r2SCAN predicts that N on O's site in amorphous In-Ga-Zn oxide (In:Ga:Zn = 3:2:1) (at an O site originally bonded to In at 2.08 Å, In at 2.13 Å, In at 2.27 Å, Fermi level at the conduction band minimum, against ½N2 and ½O2) (remark: a learned potential made the glass; not checked against measurements, and a related check on crystals missed; a single hole may be bound too weakly; one site in one model) has a formation energy of the defect in the 0 charge state of 4.54 eV.